Simulation summary

Formula; Space group; Functional; Remark; Enthalpy of mixing ΔH_mix from the C2/m end members HfZrS₃ and HfZrO₃ [meV atom⁻¹]
Hf₂Zr₂SO₅; #1; MS-PBEl; doubtful: it includes the strain energy of another functional's geometry; 21.31